Relaxed structures from a DFT study of Cl substituting for Si at the coincidence interface of tetragonal MoSi2(110) with O-terminated α-quartz SiO2(0001)

They can include metastable forms and reference structures, such as a clean host or a free molecule. Learned potentials proposed many of the starting structures, and made any amorphous part.

A periodic cell (ClMo47O84Si128), relaxed in r2SCAN with the first 48 atoms held:
260
Lattice="13.5521 0 0 6.7438 11.755 0 -0.2335 0.089 22.9267" pbc="T T T"
Si 16.516 5.208 0.252
Si 14.206 8.975 0.281
Si 16.353 10.419 0.336
Si 7.395 2.476 0.444
Si 11.933 5.32 0.374
Si 7.378 5.059 0.493
Si 9.69 6.48 0.521
Si 7.354 10.395 0.459
Si 11.919 10.469 0.474
Mo 9.691 11.632 0.635
Si 2.939 2.711 0.666
Mo 9.672 3.852 0.741
Mo 14.16 3.919 0.703
Mo 7.372 7.801 0.739
Mo 16.52 7.82 0.676
Mo 18.681 11.581 0.721
Si 5.207 1.284 0.845
Mo 5.17 3.839 0.82
Si 14.221 6.475 0.783
Mo 11.906 7.844 0.814
Mo 14.148 11.671 0.774
Si 9.551 1.259 0.918
Si 5.196 6.381 0.853
Si 9.777 9.135 0.862
Si 18.684 9.075 0.961
Si 13.561 1.619 1.105
Si 11.735 5.017 20.385
Si 16.52 6.663 20.63
Si 7.005 3.799 20.745
Si 12.997 10.16 20.708
Si 10.858 0.272 20.845
Si 2.146 1.629 20.866
O 11.549 3.495 20.899
Si 7.978 8.313 20.953
O 2.802 5.294 21.49
O 13.618 8.91 21.526
O 2.365 0.235 21.636
O 16.378 7.924 21.607
O 7.434 2.557 21.688
O 6.739 5.064 21.739
O 11.591 6.006 21.662
O 17.234 10.795 21.851
O 12.468 11.173 21.883
O 11.331 1.356 22
O 8.478 7.139 22.009
O 7.2 9.367 21.969
O 1.94 2.75 22.056
Si 11.523 3.014 22.494
Si 4.035 0.561 2.94
Mo 1.805 1.884 2.879
Si 8.581 3.202 2.909
Si 13.053 3.307 2.925
Si 6.309 4.481 2.921
Si 10.812 4.502 2.854
Si 15.314 4.529 2.892
Mo 8.562 5.829 2.931
Si 10.824 7.129 2.941
Si 15.359 7.145 2.921
Si 8.522 8.412 2.934
Si 13.065 8.453 2.913
Si 8.556 11.036 2.888
Si 13.074 11.019 2.902
Si 17.552 11.033 2.886
Si 8.538 0.55 3.005
Mo 6.297 1.889 3.002
Mo 10.841 1.873 2.981
Si 4.054 3.229 2.962
Mo 4.039 5.831 3.001
Mo 13.077 5.84 2.958
Si 6.314 7.116 2.974
Si 17.539 8.419 3.018
Mo 6.304 9.726 3.01
Mo 10.792 9.743 3.016
Mo 15.331 9.726 3
Si 13.08 0.471 3.064
Si 5.197 1.245 5.175
Si 0.683 1.258 5.21
Si 9.725 1.252 5.199
Si 2.904 2.545 5.182
Si 7.446 2.553 5.219
Si 11.952 2.556 5.216
Mo 9.705 3.849 5.199
Mo 14.212 3.844 5.185
Mo 5.178 3.861 5.207
Si 2.909 5.166 5.212
Si 7.45 5.165 5.176
Si 11.95 5.165 5.209
Si 9.673 6.448 5.196
Si 5.159 6.461 5.208
Si 14.184 6.464 5.181
Mo 7.425 7.769 5.221
Mo 11.945 7.768 5.211
Mo 16.456 7.77 5.24
Si 5.17 9.082 5.232
Si 9.686 9.079 5.202
Si 14.208 9.088 5.192
Si 7.422 10.366 5.24
Si 11.935 10.378 5.223
Si 16.439 10.371 5.207
Mo 9.659 11.709 5.196
Mo 14.192 11.689 5.227
Mo 18.708 11.693 5.228
Si 4.048 0.577 7.415
Mo 6.316 1.875 7.432
Si 4.075 3.225 7.431
Mo 4.011 5.829 7.448
Mo 8.591 5.795 7.409
Si 10.807 7.101 7.44
Si 15.331 7.134 7.444
Si 8.588 0.605 7.456
Si 13.076 0.597 7.454
Mo 1.798 1.906 7.452
Mo 10.837 1.918 7.467
Si 8.597 3.237 7.511
Si 13.081 3.192 7.531
Si 6.333 4.518 7.472
Si 10.823 4.479 7.543
Si 15.339 4.498 7.506
Mo 13.092 5.793 7.484
Si 6.322 7.101 7.511
Si 8.535 8.396 7.49
Si 13.059 8.423 7.475
Si 17.631 8.458 7.542
Mo 6.284 9.727 7.454
Mo 10.794 9.725 7.458
Mo 15.322 9.74 7.482
Si 8.532 11.021 7.481
Si 13.055 11.039 7.496
Si 17.591 11.038 7.49
Si 0.629 1.25 9.649
Si 5.166 1.289 9.624
Si 3.014 2.517 9.639
Si 7.457 2.501 9.629
Mo 5.276 3.91 9.591
Mo 9.611 11.682 9.641
Mo 18.73 11.66 9.625
Si 9.811 1.245 9.722
Si 5.103 6.529 9.67
Si 9.663 6.456 9.669
Si 14.187 6.463 9.707
Mo 7.356 7.718 9.733
Mo 11.939 7.738 9.655
Mo 16.441 7.85 9.709
Si 9.707 9.037 9.72
Si 14.177 9.141 9.75
Si 7.391 10.298 9.729
Si 16.418 10.469 9.732
Mo 14.124 11.721 9.686
Mo 14.344 3.813 9.784
Si 12.037 5.062 9.752
Si 2.999 5.247 9.754
Si 11.848 10.374 9.759
Mo 9.738 3.797 9.855
Mo 5.176 9.117 10.285
Mo 12.018 2.457 10.704
Cl 6.311 4.379 11.81
Si 6.695 0.556 11.906
O 9.694 3.773 11.919
Si 15.543 3.94 11.924
Si 7.31 6.432 11.932
Si 16.584 8.754 11.932
Si 8.914 11.403 11.905
Si 12.224 7.617 11.994
O 3.387 3.213 12.445
O 5.355 1.325 12.486
O 12.465 1.974 12.518
O 18.188 8.968 12.537
O 0.812 0.056 12.716
O 13.528 7.048 12.788
O 9.583 10.248 12.81
O 8.562 5.935 12.874
O 15.673 9.656 12.917
O 6.18 6.864 13.039
O 15.23 4.992 13.129
O 7.555 0.227 13.245
O 11.233 8.132 13.171
Si 9.23 4.495 13.278
Si 4.409 2.326 13.37
Si 13.333 1.027 13.523
Si 5.438 8.1 13.707
Si 10.404 9.346 13.848
Si 14.259 6.071 13.853
Si 15.167 10.806 13.943
O 8.121 3.615 14.128
O 3.397 1.445 14.284
O 5.389 3.217 14.285
O 10.501 4.807 14.255
O 12.315 0.151 14.431
O 6.579 9.007 14.411
O 14.31 1.891 14.505
O 11.499 10.315 14.542
O 13.114 5.28 14.65
O 16.444 11.483 14.62
O 4.28 7.537 14.673
O 15.209 6.988 14.79
O 9.303 8.696 14.816
O 14.171 10.091 14.983
Si 6.805 3.436 15.064
Si 2.166 1.741 15.31
Si 11.665 5.066 15.342
Si 7.811 8.679 15.433
Si 17.808 11.722 15.442
Si 16.597 7.095 15.624
Si 12.692 10.197 15.634
O 6.989 2.137 16.011
O 6.598 4.757 15.965
O 7.573 7.207 16.007
O 2.415 3.144 16.056
O 11.334 6.394 16.215
O 2.161 0.473 16.309
O 10.854 1.3 16.319
O 11.839 3.772 16.295
O 3.345 5.649 16.28
O 12.451 8.83 16.423
O 18.044 10.426 16.389
O 7.777 9.805 16.572
O 12.624 11.51 16.557
O 16.46 8.274 16.723
Si 7.226 5.914 16.889
Si 2.707 4.376 17.061
Si 6.528 1.107 17.163
Si 11.286 2.569 17.214
Si 11.922 7.53 17.208
Si 8.438 11.061 17.326
O 8.606 5.377 17.541
Si 17.311 9.446 17.462
O 14.851 4.84 17.714
O 7.904 0.725 17.928
O 9.982 3.118 18.001
O 6.104 6.342 17.965
O 13.224 6.964 17.971
O 5.381 1.741 18.112
O 12.466 2.072 18.212
O 3.772 3.873 18.16
O 10.715 8.047 18.166
O 9.711 10.544 18.192
O 7.25 11.65 18.224
O 16.267 10.338 18.322
O 4.917 8.742 18.354
Si 9.344 4.461 18.646
Si 14.178 5.909 18.737
Si 4.539 2.763 19.049
Si 5.556 7.412 19.047
Si 15.345 11.492 18.99
Si 13.237 0.958 19.096
Si 10.353 9.338 19.078
O 10.562 5.315 19.3
O 15.374 6.693 19.474
O 8.219 4.064 19.725
O 13.213 5.112 19.75
O 11.727 9.81 19.772
O 14.152 10.83 19.827
O 9.571 0.631 19.95
O 3.422 1.969 19.919
O 4.43 6.684 19.922
O 6.86 7.821 19.921
O 18.892 11.817 19.911
O 0.752 1.697 20.047
O 5.61 3.511 19.989
O 9.251 8.911 20.189

A periodic cell (ClMo47O84Si128), relaxed in r2SCAN with the first 48 atoms held:
260
Lattice="13.5521 0 0 6.7438 11.755 0 -0.2335 0.089 22.9267" pbc="T T T"
Si 16.516 5.208 0.252
Si 14.206 8.975 0.281
Si 16.353 10.419 0.336
Si 7.395 2.476 0.444
Si 11.933 5.32 0.374
Si 7.378 5.059 0.493
Si 9.69 6.48 0.521
Si 7.354 10.395 0.459
Si 11.919 10.469 0.474
Mo 9.691 11.632 0.635
Si 2.939 2.711 0.666
Mo 9.672 3.852 0.741
Mo 14.16 3.919 0.703
Mo 7.372 7.801 0.739
Mo 16.52 7.82 0.676
Mo 18.681 11.581 0.721
Si 5.207 1.284 0.845
Mo 5.17 3.839 0.82
Si 14.221 6.475 0.783
Mo 11.906 7.844 0.814
Mo 14.148 11.671 0.774
Si 9.551 1.259 0.918
Si 5.196 6.381 0.853
Si 9.777 9.135 0.862
Si 18.684 9.075 0.961
Si 13.561 1.619 1.105
Si 11.735 5.017 20.385
Si 16.52 6.663 20.63
Si 7.005 3.799 20.745
Si 12.997 10.16 20.708
Si 10.858 0.272 20.845
Si 2.146 1.629 20.866
O 11.549 3.495 20.899
Si 7.978 8.313 20.953
O 2.802 5.294 21.49
O 13.618 8.91 21.526
O 2.365 0.235 21.636
O 16.378 7.924 21.607
O 7.434 2.557 21.688
O 6.739 5.064 21.739
O 11.591 6.006 21.662
O 17.234 10.795 21.851
O 12.468 11.173 21.883
O 11.331 1.356 22
O 8.478 7.139 22.009
O 7.2 9.367 21.969
O 1.94 2.75 22.056
Si 11.523 3.014 22.494
Si 4.03 0.568 2.94
Mo 1.802 1.889 2.88
Si 8.576 3.212 2.908
Si 13.049 3.312 2.925
Si 6.305 4.489 2.927
Si 10.807 4.509 2.855
Si 15.312 4.534 2.895
Mo 8.556 5.835 2.939
Si 10.819 7.136 2.941
Si 15.355 7.152 2.914
Si 8.515 8.417 2.941
Si 13.06 8.459 2.913
Si 8.551 11.041 2.89
Si 13.069 11.026 2.901
Si 17.552 11.039 2.889
Si 8.535 0.558 3.003
Mo 6.292 1.899 3.003
Mo 10.837 1.878 2.982
Si 4.049 3.236 2.962
Mo 4.039 5.838 3.008
Mo 13.073 5.847 2.955
Si 6.313 7.123 2.98
Si 17.538 8.427 3.019
Mo 6.297 9.732 3.013
Mo 15.328 9.734 3
Mo 10.785 9.751 3.018
Si 13.074 0.479 3.07
Si 0.67 1.265 5.221
Si 5.189 1.258 5.179
Si 9.717 1.27 5.197
Si 2.896 2.557 5.181
Si 7.438 2.566 5.215
Si 11.943 2.568 5.214
Mo 5.17 3.869 5.217
Mo 9.693 3.872 5.2
Mo 14.205 3.856 5.181
Si 7.445 5.177 5.199
Si 11.942 5.177 5.208
Si 16.453 5.177 5.224
Si 5.155 6.47 5.208
Si 9.663 6.463 5.185
Si 14.18 6.474 5.177
Mo 7.42 7.78 5.244
Mo 11.936 7.776 5.209
Mo 16.447 7.778 5.236
Si 5.168 9.094 5.25
Si 9.675 9.089 5.217
Si 14.199 9.105 5.187
Si 7.416 10.381 5.232
Si 11.93 10.392 5.217
Si 16.433 10.391 5.2
Mo 9.644 11.717 5.203
Mo 14.18 11.71 5.217
Mo 18.705 11.699 5.239
Si 4.041 0.589 7.401
Si 8.561 0.63 7.444
Mo 1.777 1.933 7.442
Mo 6.308 1.914 7.447
Mo 10.805 1.933 7.439
Si 10.809 7.128 7.448
Mo 10.81 9.726 7.439
Si 13.064 0.618 7.489
Si 4.049 3.225 7.455
Si 8.582 3.228 7.503
Si 13.069 3.206 7.526
Si 6.292 4.509 7.479
Si 10.823 4.499 7.535
Si 15.325 4.512 7.517
Mo 4.028 5.824 7.465
Mo 8.558 5.808 7.494
Mo 13.079 5.812 7.463
Si 6.299 7.119 7.537
Si 15.314 7.151 7.455
Si 8.532 8.435 7.541
Si 13.067 8.442 7.465
Si 17.563 8.432 7.455
Mo 6.243 9.717 7.506
Mo 15.303 9.781 7.463
Si 8.514 11.035 7.515
Si 13.05 11.063 7.491
Si 17.569 11.076 7.516
Si 5.094 1.249 9.611
Mo 5.134 3.864 9.615
Mo 9.64 11.691 9.586
Mo 11.944 0.091 9.661
Si 0.634 1.266 9.683
Si 9.779 1.317 9.706
Si 2.921 2.466 9.655
Si 7.356 2.575 9.729
Si 7.455 5.099 9.72
Si 2.946 5.272 9.747
Si 9.761 6.465 9.7
Si 14.195 6.483 9.697
Mo 11.979 7.767 9.65
Mo 16.451 7.88 9.659
Si 9.73 9.105 9.722
Si 14.195 9.161 9.737
Si 11.869 10.382 9.749
Mo 14.128 11.764 9.678
Mo 14.305 3.841 9.78
Mo 9.731 3.88 9.784
Si 12.056 5.094 9.759
Si 5.126 6.456 9.755
Mo 7.463 7.675 9.799
Mo 18.689 9.226 9.775
Si 16.374 10.533 9.755
Mo 11.943 2.54 10.829
Cl 6.901 9.549 11.38
Si 8.77 11.289 11.795
Si 6.741 0.581 11.905
O 10.067 3.621 11.942
Si 15.627 3.964 11.854
Si 7.643 6.561 11.939
Si 16.624 8.714 11.935
Si 12.307 7.625 11.984
O 3.535 3.281 12.325
O 5.382 1.304 12.49
O 12.494 2.106 12.642
O 0.879 0.22 12.73
O 8.748 5.763 12.799
O 13.578 7.008 12.802
O 17.982 8.635 12.849
O 15.647 9.69 12.801
O 9.579 10.306 12.808
O 6.335 6.678 12.924
O 15.287 4.935 13.113
O 11.327 8.214 13.133
O 7.644 0.286 13.227
Si 9.467 4.353 13.249
Si 4.498 2.401 13.319
Si 13.378 1.117 13.573
Si 5.492 7.801 13.748
Si 14.367 6.051 13.848
Si 10.406 9.365 13.804
Si 15.197 10.796 13.895
O 8.28 3.529 14.05
O 5.582 3.352 14.053
O 3.487 1.628 14.318
O 10.662 4.761 14.274
O 12.363 0.164 14.415
O 6.591 8.796 14.404
O 14.351 1.927 14.602
O 11.43 10.325 14.605
O 16.491 11.382 14.635
O 13.264 5.303 14.745
O 15.413 6.967 14.684
O 9.305 8.577 14.674
O 4.579 7.064 14.848
O 14.132 10.084 14.875
Si 6.928 3.497 14.968
Si 2.24 1.844 15.345
Si 11.789 5.084 15.383
Si 7.866 8.683 15.403
Si 17.852 11.755 15.422
Si 16.722 7.051 15.645
Si 12.697 10.222 15.611
O 6.758 4.875 15.799
O 6.971 2.238 15.994
O 2.452 3.271 16.044
O 10.854 1.393 16.2
O 11.396 6.445 16.177
O 7.699 7.334 16.239
O 7.888 9.994 16.321
O 2.295 0.628 16.409
O 11.916 3.831 16.39
O 16.582 8.409 16.511
O 12.509 8.885 16.47
O 18.152 10.558 16.477
O 12.678 11.572 16.482
O 3.266 5.746 16.563
Si 7.284 5.936 16.899
Si 6.557 1.157 17.127
Si 11.314 2.573 17.2
Si 2.668 4.388 17.176
Si 11.962 7.561 17.205
Si 8.504 11.127 17.278
Si 17.372 9.493 17.425
O 8.629 5.32 17.541
O 14.784 4.747 17.816
O 7.926 0.74 17.898
O 10.012 3.086 18.016
O 6.117 6.27 17.971
O 13.246 6.96 17.974
O 5.406 1.75 18.102
O 12.469 1.995 18.178
O 3.741 3.84 18.235
O 10.739 8.041 18.162
O 9.723 10.516 18.158
O 7.279 11.606 18.203
O 4.927 8.699 18.311
O 16.266 10.32 18.29
Si 9.363 4.426 18.656
Si 14.173 5.906 18.768
Si 5.567 7.378 19.029
Si 15.347 11.483 18.962
Si 13.255 0.91 19.079
Si 4.55 2.731 19.071
Si 10.357 9.33 19.07
O 10.574 5.304 19.292
O 15.39 6.697 19.459
O 8.233 4.047 19.736
O 13.223 5.144 19.81
O 11.722 9.81 19.779
O 14.145 10.83 19.803
O 9.579 0.611 19.93
O 3.453 1.921 19.947
O 4.435 6.681 19.925
O 6.866 7.812 19.91
O 18.907 11.798 19.924
O 0.768 1.679 20.019
O 5.614 3.498 19.999
O 9.249 8.908 20.18

A periodic cell (ClMo47O84Si128), relaxed in r2SCAN with the first 48 atoms held:
260
Lattice="13.5521 0 0 6.7438 11.755 0 -0.2335 0.089 22.9267" pbc="T T T"
Si 16.516 5.208 0.252
Si 14.206 8.975 0.281
Si 16.353 10.419 0.336
Si 7.395 2.476 0.444
Si 11.933 5.32 0.374
Si 7.378 5.059 0.493
Si 9.69 6.48 0.521
Si 7.354 10.395 0.459
Si 11.919 10.469 0.474
Mo 9.691 11.632 0.635
Si 2.939 2.711 0.666
Mo 9.672 3.852 0.741
Mo 14.16 3.919 0.703
Mo 7.372 7.801 0.739
Mo 16.52 7.82 0.676
Mo 18.681 11.581 0.721
Si 5.207 1.284 0.845
Mo 5.17 3.839 0.82
Si 14.221 6.475 0.783
Mo 11.906 7.844 0.814
Mo 14.148 11.671 0.774
Si 9.551 1.259 0.918
Si 5.196 6.381 0.853
Si 9.777 9.135 0.862
Si 18.684 9.075 0.961
Si 13.561 1.619 1.105
Si 11.735 5.017 20.385
Si 16.52 6.663 20.63
Si 7.005 3.799 20.745
Si 12.997 10.16 20.708
Si 10.858 0.272 20.845
Si 2.146 1.629 20.866
O 11.549 3.495 20.899
Si 7.978 8.313 20.953
O 2.802 5.294 21.49
O 13.618 8.91 21.526
O 2.365 0.235 21.636
O 16.378 7.924 21.607
O 7.434 2.557 21.688
O 6.739 5.064 21.739
O 11.591 6.006 21.662
O 17.234 10.795 21.851
O 12.468 11.173 21.883
O 11.331 1.356 22
O 8.478 7.139 22.009
O 7.2 9.367 21.969
O 1.94 2.75 22.056
Si 11.523 3.014 22.494
Si 4.029 0.563 2.941
Mo 1.8 1.883 2.88
Si 8.572 3.202 2.914
Si 13.045 3.304 2.924
Si 6.304 4.48 2.928
Si 10.804 4.5 2.859
Si 15.31 4.527 2.893
Mo 8.555 5.825 2.933
Si 10.818 7.128 2.938
Si 15.353 7.146 2.918
Si 8.515 8.41 2.931
Si 13.059 8.451 2.912
Si 8.55 11.035 2.889
Si 13.07 11.02 2.904
Si 17.548 11.03 2.891
Si 8.533 0.552 3.006
Mo 6.29 1.89 3.009
Mo 10.834 1.873 2.981
Si 4.049 3.226 2.962
Mo 4.037 5.828 3.003
Mo 13.071 5.838 2.954
Si 6.31 7.114 2.973
Si 17.535 8.42 3.015
Mo 6.298 9.726 3.008
Mo 10.786 9.743 3.015
Mo 15.324 9.727 2.998
Si 13.074 0.471 3.063
Si 5.188 1.242 5.184
Si 9.707 1.249 5.209
Si 0.667 1.254 5.21
Si 2.894 2.544 5.186
Si 7.44 2.548 5.243
Si 11.931 2.549 5.226
Mo 14.204 3.842 5.182
Mo 5.166 3.86 5.218
Mo 9.686 3.86 5.201
Si 2.902 5.167 5.215
Si 7.443 5.158 5.194
Si 11.937 5.159 5.208
Si 9.661 6.446 5.177
Si 5.149 6.461 5.204
Si 14.176 6.461 5.175
Mo 7.419 7.766 5.225
Mo 11.93 7.761 5.209
Mo 16.45 7.761 5.23
Si 5.16 9.083 5.231
Si 9.675 9.078 5.195
Si 14.196 9.084 5.182
Si 7.406 10.366 5.238
Si 11.926 10.377 5.216
Si 16.429 10.373 5.209
Mo 9.645 11.708 5.2
Mo 14.179 11.693 5.234
Mo 18.703 11.678 5.224
Si 4.037 0.572 7.421
Mo 10.819 1.911 7.378
Si 10.804 7.095 7.441
Si 15.321 7.133 7.435
Mo 10.781 9.716 7.442
Mo 15.3 9.71 7.448
Si 8.568 0.604 7.539
Si 13.039 0.609 7.479
Mo 1.774 1.902 7.455
Mo 6.285 1.898 7.456
Si 4.055 3.216 7.456
Si 13.061 3.19 7.508
Si 6.303 4.496 7.471
Si 15.339 4.503 7.476
Mo 4.022 5.828 7.463
Mo 8.552 5.794 7.476
Mo 13.081 5.791 7.478
Si 6.285 7.125 7.478
Si 8.546 8.408 7.472
Si 13.05 8.419 7.468
Si 17.605 8.473 7.521
Mo 6.271 9.717 7.483
Si 8.515 11.023 7.468
Si 13.036 11.027 7.473
Si 17.549 11.063 7.504
Si 8.595 3.178 7.576
Si 10.799 4.457 7.554
Si 5.114 1.263 9.646
Si 2.953 2.453 9.634
Mo 5.16 3.866 9.609
Mo 9.589 11.665 9.642
Si 0.625 1.184 9.681
Si 7.438 5.135 9.71
Si 12.025 5.093 9.748
Si 9.695 6.446 9.697
Si 5.149 6.514 9.699
Si 14.211 6.468 9.673
Mo 7.444 7.743 9.703
Mo 11.955 7.72 9.656
Mo 16.45 7.857 9.677
Si 9.739 9.038 9.72
Si 14.178 9.112 9.744
Si 7.386 10.332 9.733
Si 11.853 10.364 9.735
Si 16.316 10.488 9.703
Mo 14.046 11.666 9.669
Mo 18.683 11.667 9.663
Si 7.333 2.517 9.756
Mo 14.335 3.815 9.759
Si 3.003 5.294 9.801
Mo 9.661 3.949 9.897
Mo 18.673 9.194 10.194
Cl 10.455 1.525 10.676
Mo 12.547 2.609 10.998
Si 2.19 4.034 11.798
Si 6.799 0.61 11.895
O 9.744 3.911 11.936
Si 7.568 6.834 11.925
Si 16.64 8.762 11.902
Si 9.021 11.336 11.923
Si 12.324 7.574 11.978
O 3.539 3.219 12.348
O 18.238 8.882 12.523
O 5.489 1.362 12.555
O 13.652 6.988 12.722
O 12.934 2.156 12.786
O 9.697 10.129 12.758
O 8.677 6.103 12.866
O 6.226 6.734 12.884
O 15.754 9.664 12.908
O 7.749 11.772 12.856
O 15.35 4.95 13.095
O 7.739 0.301 13.193
O 11.404 8.088 13.216
Si 9.31 4.646 13.285
Si 4.542 2.414 13.355
Si 5.506 7.971 13.634
Si 13.582 0.99 13.715
Si 14.375 6.031 13.809
Si 10.492 9.263 13.845
Si 15.25 10.827 13.918
O 5.522 3.446 14.118
O 8.186 3.773 14.097
O 10.586 4.918 14.258
O 6.678 8.858 14.321
O 12.396 0.145 14.42
O 3.588 1.577 14.367
O 13.222 5.259 14.621
O 11.49 10.288 14.593
O 4.403 7.409 14.653
O 16.528 11.436 14.662
O 0.942 1.721 14.824
O 15.313 6.958 14.751
O 9.37 8.557 14.756
O 14.18 10.132 14.902
Si 6.861 3.647 15.021
Si 11.769 5.155 15.332
Si 7.902 8.768 15.399
Si 17.893 11.771 15.448
Si 2.416 1.826 15.467
Si 16.675 7.141 15.61
Si 12.74 10.286 15.624
O 6.671 5.034 15.83
O 6.979 2.389 16.045
O 2.58 3.319 16.026
O 11.487 6.542 16.125
O 10.922 1.416 16.212
O 7.951 10.159 16.205
O 11.873 3.9 16.346
O 7.635 7.491 16.325
O 12.696 11.692 16.4
O 3.4 5.799 16.454
O 18.162 10.552 16.485
O 2.535 0.696 16.612
O 16.521 8.435 16.565
O 12.549 9.003 16.565
Si 7.263 6.049 16.934
Si 6.551 1.251 17.122
Si 2.752 4.48 17.129
Si 11.319 2.637 17.189
Si 12.006 7.627 17.208
Si 8.545 11.182 17.304
Si 17.34 9.527 17.446
O 8.615 5.401 17.54
O 14.842 4.853 17.712
O 7.894 0.806 17.922
O 9.99 3.137 17.971
O 6.093 6.322 18.008
O 13.274 7.016 17.983
O 5.369 1.806 18.079
O 7.259 11.679 18.138
O 12.471 2.09 18.194
O 10.751 8.034 18.156
O 9.67 10.468 18.212
O 3.757 3.939 18.257
O 16.245 10.391 18.276
O 4.88 8.739 18.354
Si 9.342 4.466 18.64
Si 14.183 5.925 18.74
Si 15.323 11.536 18.972
Si 13.242 0.958 19.06
Si 4.53 2.78 19.07
Si 5.543 7.424 19.058
Si 10.363 9.3 19.091
O 10.556 5.313 19.307
O 15.393 6.695 19.464
O 8.206 4.055 19.702
O 13.207 5.129 19.741
O 11.727 9.802 19.778
O 14.131 10.85 19.8
O 3.427 1.953 19.921
O 6.858 7.858 19.906
O 18.888 11.828 19.886
O 9.565 0.635 19.953
O 0.762 1.677 20.026
O 5.603 3.499 20.021
O 4.44 6.691 19.95
O 9.28 8.864 20.209
